DFT results

DD-r2SCAN predicts that the C interstitial in beta-Si<sub>3</sub>N<sub>4</sub> (net spin 1 μB at charge -3 and 0 μB at charge -4, in a metastable form at charge -3) (remark: one charge is never the lowest (negative U); the same atoms are lower as another defect; an unsure charge correction) has an offset ΔQ of the potential energy curve minima for charge states -3 and -4 of 1.55 amu^½ Å and a maximum atomic displacement between charge states -3 and -4 of 0.22 Å.
DFT-r2SCAN gives cubic Ge in #227 (in uniaxial strain normal to (110), lateral lattice held) (remark: on a k-mesh that may miss the band edges) a computed energy gap E<sub>g</sub> at tensile strain ε = 15% of 0.00 eV, a computed energy gap E<sub>g</sub> at tensile strain ε = 18% of 0.00 eV, a computed energy gap E<sub>g</sub> at tensile strain ε = 21% of 0.00 eV, a computed energy gap E<sub>g</sub> at tensile strain ε = 24% of 0.00 eV, a computed energy gap E<sub>g</sub> at tensile strain ε = 27% of 0.00 eV and a computed energy gap E<sub>g</sub> at tensile strain ε = 30% of 0.00 eV.
CCSD(T)//ωB97X-D3(BJ) gives the gas-phase dissociative electron attachment e⁻ + CuCl(CO) → Cu(CO)⁻ (as loosely held pieces) + Cl (remark: not checked against measurements; a ground state's spin is unsure) a thermochemical threshold E<sub>th</sub>(0 K) of 4.33 eV.
HSE06 on r2SCAN geometries predicts that an In atom (bonded to 5 O; 3.52 Å from the defect) at an O vacancy (charge +2; the missing O was bonded to 3 In; nearest metals In at 2.6 Å, In at 2.6 Å, In at 2.7 Å, In at 3.1 Å and In at 3.5 Å) in amorphous In-Ga-Zn-O (In:Ga:Zn = 3:1:1) (remark: such values missed their lab check, which had only other elements; a learned potential made the glass) has a ¹¹⁵In C_Q of -178 MHz.